DFT results

r2SCAN run on CsLi2YBr6 in P1, neutral Br vacancy (site 6 of 6), 30-atom cell finished: net spin magnetization integrated over the cell = 1 μB, largest local magnetic moment (spin contribution) = 0.171 μB
PET-OMat-S (machine-learned potential) run on MnGaGe in P4/nmm, no. 129, silicon at the germanium position, 1 of 8 replaced finished: substitution energy = -0.2 eV
PBEsol run on Nb3MoRu2 in Cmmm, no. 65, (100)-oriented surface, 8.9-Å-thick slab finished: theoretical energy band gap = 0.0 eV
LDA run on ordered NaCl0.8Br0.2 in C2/m, no. 12, (110)-oriented surface, 11.4-Å-thick slab finished: electron affinity (EA) = 2.5 eV
r2SCAN-L run on InGa4BP6 in Cm, no. 8 finished: harmonic average of the effective mass of holes over crystal directions = 0.242 m_0
SevenNet-0+D3(BJ) (machine-learned potential) run on TiGeTe4 in Cmc21, sheet, 1 layer finished: E_f = -0.3 eV per atom
LDA run on cadmium diarsenide in Pna2_1, no. 33 finished: theoretical minimum direct energy gap = 0.882 eV
PET-OMAD-S (machine-learned potential) run on Zr2PtPdGa2 in Amm2, no. 38 finished: cell volume per atom = 17 Å3/atom